Calculated properties

Hf3Ru2CoAs3 in Amm2, (001) in-plane biaxial strain of +1.5%, no out-of-plane cell relaxation / MACE-MPA-0 (machine-learned potential) / total energy per atom referenced to zero strain 10.11 meV per atom / ⟨σ∥⟩ (tension positive) 6.476 GPa
WTiC in R3m / PBEsol / product of resistivity and electron mean free path in the ab plane 13.44 10⁻¹⁶ Ω m² / c-axis resistivity scaling figure of merit (ρ0λ) 12.68 10⁻¹⁶ Ω m²
ordered In0.4Ga0.6N in R3m / r²SCAN / average electron effective mass 0.09 m₀
WNbSe2Te2 in P3m1 / LDA (VWN) / density of states N(E) averaged over approximately EF ± 0.2 eV 0.592 states/eV per atom
LaPrV2O6 in P4/mmm / PBE (remark: doubtful) / net magnetization 0.4 μB per atom
KNa3In2Al2 in P-4m2, +0.5% uniaxial strain along [110] / PBE+D3 / density of states N(E) averaged over approximately EF ± 0.2 eV 0.199 states/eV per atom
rock-salt SnSb in Fm-3m, -1% uniaxial strain along [001] / MACE-MPA-0 (machine-learned potential) (remark: without LO-TO splitting) / highest optical phonon frequency at Γ 76 cm⁻¹
Mg3ZnS3Se in Pmm2, (001) biaxial strain, ε = -3% / GLLB-SC / average electron effective mass 0.27 m₀
Li3PS4 in I-42m / HSE06@PBE / computed electronic band gap 4.0 eV
In2AlP2Sb in Imm2, -0.75% biaxial strain in the (100) plane / PET-OMAD-S (machine-learned potential) / total energy per atom referenced to zero strain 0.966 meV per atom / ⟨σ∥⟩ (tension positive) -0.805 GPa
Ta2N in P-3m1, ε_[0001] = -1.2%, uniaxial / PBEsol / atomic volume 13 Å³ per atom
ordered Hf0.6Ti0.4O2 in I4/mmm / rSCAN / heat of formation -3.5 eV per atom